| formula | space group | case | method | remark | result |
|---|---|---|---|---|---|
| amorphous Si3N4 with 4.3 NH2 and 4.3 NH per 100 Å² of surface | - | MoO2Cl2 adsorbed on a full inhibitor layer of benzenethiol (bound by PhSH + NH2* → C6H5S* + NH3; 3.4 per nm²), 1.16 nm² supercell | r2SCAN+rVV10 | not checked against measurements; one patch of a glass that a learned potential made; the slab has a lower form | energy change on adsorption of the intact molecule (negative if bound) -0.62 eV |
| a free-standing (110) film of 8 cation layers cut from polar orthorhombic (Pca21) ZrO2 | - | polar axis c, with 1 NH3 taken up on each face per 37 Å² cell | LDA on r2SCAN+rVV10 geometries | not checked against measurements | γ_surf (mean of both faces, relative to the crystal and free NH3 at 0 K) 1.0 J/m²; formation energy relative to monoclinic P21/c bulk and gas-phase NH3 at 0 K 338.5 meV per cation; parent-crystal ΔE vs. bulk monoclinic (P21/c) 40.1 meV per cation; adsorption energy per NH3 relative to the bare film (negative if favorable) -1.608 eV |
| an N vacancy near the interface of Si3N4 on the polar faces of GaN | - | 3.4 Å into the amorphous Si3N4 from interface 1, the Ga face, (0001), of GaN against Si3N4, at a site bonded to 3 Si | HSE06 hybrid DFT | one site in one model; this method missed its lab check | optical (vertical) defect level for charge 0 → -1, referenced to the valence band edge of GaN 3.91 eV; relaxation energy after the vertical transition from charge 0 to -1 0.78 eV; optical (vertical) defect level for charge -1 → 0, referenced to the valence band edge of GaN 2.26 eV; relaxation energy after the vertical transition from charge -1 to 0 0.87 eV; ΔQ (0/-1) 2.2 amu^½ Å |
| a-Ga2O3 | - | Ga atom (neighbours O at 1.88, 1.91, 1.97 and 1.98 Å; H at 1.61 Å; nearest metal Ga at 2.83 Å; 1.61 Å from the defect) at an O vacancy holding one H (charge 0; as H on metal; the missing O was bonded to 3 Ga; nearest metals Ga at 1.7 Å, Ga at 1.8 Å, Ga at 2.1 Å, Ga at 3.4 Å and Ga at 3.4 Å) | r2SCAN meta-GGA | a learned potential made the glass; this form is never the stable one in HSE06 | s-projected atomic spin population (PAW sphere) 0.026 electrons; l = 1 projected spin population in the atom's PAW augmentation sphere 0.029 electrons; d spin density integrated over the atom's PAW sphere 0.007 electrons |
| clean TiN(100) surface | - | reaction [C2H3O2]* + Hf(NMe2)4 → NMe2* + [C2H3O2]Hf(NMe2)3* (Hf(NMe2)4 = tetrakis(dimethylamido)hafnium) at a full inhibitor layer of acetic acid (bound by AcOH → C2H3O2* + ½ H2; 5.6 per nm²), 1.78 nm² supercell | optB88-vdW//r2SCAN+rVV10 | not checked against measurements; from a constrained structure, not a true saddle | transition-state energy referenced to the reactants at infinite separation 2.68 eV |
| amorphous In-Zn mixed oxide with a molar In-to-Zn ratio of 1:2 | - | Zn atom (bonded to 4 O; 3.92 Å from the defect) at interstitial H (charge -1; as H on metal; nearest metals Zn at 1.6 Å, Zn at 1.8 Å, Zn at 2.3 Å, Zn at 3.1 Å and In at 3.3 Å) | r2SCAN meta-GGA | not checked against measurements; a learned potential made the glass; usually not the lowest form at this charge; includes a lasting rearrangement of the glass; without the cell's charged background, about 0.2 eV higher per unit of positive charge; with the core hole its sign may differ | initial-state chemical shift of the Zn 1s binding energy from its mean in the defect-free film -0.14 eV; initial-state chemical shift of the Zn 1s XPS binding energy from the same atom's defect-free value -0.09 eV |
| Sn-doped 3C-SiC (F-43m) with 6.25% of the Si sites substituted (3.0×10²¹ cm⁻³) | - | periodically repeated neutral dopants, lattice constants fixed at the undoped r2SCAN values, no SOC | r2SCAN meta-GGA | not checked against measurements | doping-induced valence band edge shift (aligned at the host cores) 0.016 eV; unfolded weight at the valence band edge E_v 90 %; atom-projected weight of Sn at the valence band edge E_V 4.8 %; energy shift of the bottom of the conduction band on doping, with the cores of the host atoms lined up 0.027 eV; Bloch character retained by the conduction band edge 95 %; fraction of the conduction band edge state on tin 8.0 % |
| Sc(cyclo[CCHCHCHCH])Cp adsorbed on Al/Sc-terminated Al3Sc(111) | - | - | RPBE//rev-vdW-DF2 | the same calculation in rev-vdW-DF2 missed its lab check | energy of formation from Sc(s), CH4(g) and H2(g) 10.77 eV |
| SiH3SiHSiH3 on Ni-terminated delta-Ni2Si(100) (axes b < a < c) | - | - | rev-vdW-DF2 | this method missed its lab check; a bond is so stretched that an adsorbate may be little more than its pieces; some starts fell apart, so it may be short-lived | formation energy relative to SiH4(g) and H2(g) -3.85 eV |
| aqueous oxidation of the Ge-Si bond of GeH2-Si on an edge of a ten-atom cage cut from silicon and capped with H, as on a (100) face, with Si elsewhere (a cluster model of SiGe) by HO2⁻ | - | 3 extra explicit H2O, [etchant] = 1 M, multistep oxidation pathway | ωB97M-V/SMD//B3LYP-D4 | this method missed its lab check | electronic energy of the reactant complex relative to the isolated reactants -29.1 kJ/mol; electronic energy of TS1 (Si–O bond formation) relative to the isolated reactants -22.9 kJ/mol; electronic energy of the intermediate relative to the separated reactants (with the bond whole) -52.9 kJ/mol; electronic energy of the second transition state relative to the separated reactants (Ge-O forms, Ge-Si breaks and O-O breaks) 6.4 kJ/mol; electronic energy of the product complex relative to the isolated reactants -445.6 kJ/mol |
| α-cristobalite SiO2(101) with 4.9 single Si-OH groups per nm² | - | reaction O-H* + HfCp2Cl2 → O-Hf(C5H5)2Cl* + HCl (first ligand exchange), 1.63 nm² surface cell | ωB97M-V//r2SCAN+rVV10 | not checked against measurements | adsorption energy before reaction (negative if bound) -0.94 eV; energy of the separated products relative to the separated reactants -0.35 eV; reaction energy at the most stable site found, from separated reactants to separated products -0.58 eV; reaction energy from separated reactants to adsorbed products, before desorption -0.80 eV; ΔE_des of the gaseous product 0.44 eV |
| monoclinic (P21/c) ZrO2 with La on 3.12% and Gd on 3.12% of cation sites and compensating vacancies on 1.56% of O sites | - | no applied stress, one SQS realization with cell contents Zr30LaGdO63 | r2SCAN+rVV10 | - | monoclinic angle β 98.8 deg; unit-cell volume per cation site 35.50 Å3 |
| InAs (F-43m) with Se on 3.7% of the As sites (6.6×10²⁰ cm⁻³) | - | periodic array of neutral dopants, at the undoped r2SCAN+rVV10 lattice, no spin-orbit coupling | LAK on r2SCAN geometries | the same calculation in HSE06 missed its lab check | calculated change in E_g on adding as many electrons to the undoped host in jellium -0.008 eV |
| titanium(IV) carbide | Fm-3m | manganese interstitial defect (Mn_i) | r2SCAN meta-GGA | not checked against measurements | heat of solution of Mn from bulk manganese 6.29 eV |
| Si(100)-(2×1), with one OH and one H on each dimer, and every OH on the same side of the row | - | Cl atom (bonded to Si of the surface) of reacted ClF3 (split into Cl (on Si) and 3 × F (on Si)), coverage 0.85 per nm² | PBEsol ΔSCF on r2SCAN+rVV10 geometries | not checked against measurements; other products may be lower | Cl 2p3/2 BE shift from Cl with 3 bonded F neighbors in ClF3 vapor -8.41 eV |
| an O vacancy near the interface of nitrided SiO2 on the polar faces of 4H-SiC | - | 0.9 Å into the amorphous SiO2 from interface 1, the Si face, (0001), of 4H-SiC against nitrided SiO2 | TASK | one site in one model; shallow levels aren't counted | q (stable for all E_F in the 4H-SiC gap) 0.00 e |
| bond breaking in a free IrS molecule to give neutral Ir and S atoms | - | - | PBE0-D3(BJ)//ωB97X-D3(BJ) | not checked against measurements; includes a large, rough spin-orbit shift | BDE at 0 K 4.21 eV |
| intermediate in the gas-phase ligand-exchange reaction WF6 + BCl3 → WClF5 + BCl2F | - | singlet, both breaking and forming bonds present | r2SCAN-D4//ωB97X-D3(BJ) | not checked against measurements | enthalpy at 298 K with respect to the infinitely separated reactants 55.5 kJ/mol |
| the aqueous cleavage of the Ge-Si bond of GeH-Si at a corner of a ten-atom cage cut from silicon and capped with H, as on a (111) face, with Si elsewhere (a cluster model of SiGe) by F⁻ | - | 3 further explicit waters, etchant at 1 mol/L, direct path with no adduct | ωB97M-V/C-PCM//B3LYP-D4 | this method missed its lab check; the change with temperature is unreliable; ωB97M-V's barriers for Ge and SiGe are far above those from measured etch rates | log10 k (Eyring, per bond, k in s⁻¹, 80 °C, 1 M etchant) -13.4 |
| baddeleyite-type hafnium(IV) oxide | - | oxygen-site arsenic (As_O), charge 0, spin 1/2, on the O site with 3 Hf at a mean 2.08 Å, about C1 symmetry, nucleus: O with 3 Hf at 2.06 to 2.14 Å, 3.14 Å from the atom with the most spin | r2SCAN on HSE06 geometries | this charge is never the stable one; in a test radical the isotropic part was over 25% off the all-electron value | isotropic ¹⁷O HFCC -12.1 MHz; axial component of the ¹⁷O hyperfine tensor, (A∥ − A_iso)/2 -3.59 MHz |
| O–Na pair (neutral atoms, isolated) | - | lowest electronic state found, unrestricted calculation | scalar-relativistic r2SCAN | spin-contaminated, so the true ground state's may differ | number of unpaired electrons (n_α − n_β) at r = 0.4 Å 1 |
| zero-bias (short-circuit) capacitor with W(110) contacts on both faces of a P42/nmc ZrO2(100) layer | - | 8 cation planes thick, clamped to the polar phase's lattice, pseudocubic indices, fourfold axis in the plane along the polar phase's long axis, bcc W strained to fit the film, abrupt single-domain model | LDA on r2SCAN+rVV10 geometries | not checked against measurements | magnitude of the normal component of the electric field within the film 0.3 MV/cm |
| non-crystalline In–Ga–Zn oxide with [In]:[Ga]:[Zn] = 3:1:1 | - | Ga atom (bonded to 4 O; to 5 O without the defect; 3.67 Å from the defect) at interstitial H (charge +1; as a hydroxyl; nearest metals In at 2.5 Å, In at 2.8 Å, In at 2.9 Å, In at 3.1 Å and In at 3.1 Å) | LAK on r2SCAN geometries | such values missed their lab check; a learned potential made the glass | gallium-71 quadrupolar coupling C_Q 15.7 MHz |
| AlNi2Sc | Fm-3m | (001) single crystal, in-plane transport perpendicular to [110], fully diffuse surface scattering (p = 0) | r2SCAN + a Boltzmann size-effect model | not checked against measurements; its bulk resistivity comes from a calculation that missed its lab check | electrical resistivity at T = 295 K for a square cross-section interconnect line with 5 nm width 35.1 μΩ-cm; electrical resistivity at T = 295 K for a square cross-section interconnect line with 10 nm width 23.7 μΩ-cm; electrical resistivity at T = 295 K for a square cross-section interconnect line with 20 nm width 18.2 μΩ-cm |
| normal In-O bond near the interface of a-Al2O3 on a-InGaZn4O7 | - | 2.0 Å into the amorphous InGaZn4O7 from interface 2, total charge 0, reaction: among the atoms of In-O + HF, a step that breaks In-O, Zn-F, Zn-O, Zn-O, O-H and Al-O and forms In-F, Zn-O, Zn-O, Zn-F, O-Al, Al-O and O-H | r2SCAN+rVV10 | one path at one site in one model; a more direct path may be much lower; not checked against measurements | energy at the top of the minimum-energy path relative to the unreacted neutral site and isolated HF 0.09 eV |
| substitution of H2O in [MoF(H2O)5]²⁺ by F⁻ to give [MoF2(H2O)4]⁺ in water | - | - | ωB97M-V/C-PCM//B3LYP-D4 with no outer waters | the same calculation in ωB97M-V/SMD missed its lab check | lg K for complex formation at 25 °C 23.4 |
| Pd3Tl2Se2 | R-3m | r2SCAN structure | r2SCAN with spin–orbit coupling | - | specific Sharvin conductance, (0001) plane 0.275 ×10¹⁵ S/m²; specific Sharvin conductance, (10-10) plane 0.298 ×10¹⁵ S/m²; specific Sharvin conductance, (11-20) plane 0.302 ×10¹⁵ S/m²; specific Sharvin conductance, (10-11) plane 0.286 ×10¹⁵ S/m² |
| gaseous NiF⁻ | - | triplet, anion of: nickel monofluoride | ωB97X-D3(BJ) | a ground state's spin is unsure | r(Ni-F) 1.852 angstrom |
| the gas-phase dissociative electron attachment e⁻ + PhEt → Ph⁻ + C2H5 | - | parent molecule: ethylbenzene | r2SCAN-D4//ωB97X-D3(BJ) | not checked against measurements | thermodynamic threshold energy at 0 K 3.07 eV |
| AlPd | P213 | random distribution of palladium vacancies, defect-to-lattice-site ratio 6.2:100, corresponding to 12% of the palladium positions | r2SCAN on PBEsol geometries | - | DOS at E_F 0.28 states/(eV atom) |
| clean (0001) facet of Ru | - | reaction [C2H3O2]* + Ru(dmbd)(CO)3 → [C2H3O2]Ru(dmbd)(CO)2* + CO (Ru(dmbd)(CO)3 = tricarbonyl(2,3-dimethylbutadiene)ruthenium) at a full inhibitor layer of acetic acid (bound by AcOH → C2H3O2* + ½ H2; 7.6 per nm²), less one molecule per cell,, 1.57 nm² supercell | optB88-vdW//r2SCAN+rVV10 | not checked against measurements; from a constrained structure, not a true saddle; the true top may be higher | transition-state energy referenced to the reactants at infinite separation 1.90 eV; surface reaction barrier starting from the adsorbed state 2.54 eV |
| H2Se adsorbed on hydroxylated anatase TiO2(001), with 4.7 terminal OH per nm² | - | coverage 0.78 per nm², intact | rev-vdW-DF2//r2SCAN+rVV10 | not checked against measurements; the real surface's reconstruction is left out | E_ad (negative values indicate attraction to the surface) -0.40 eV |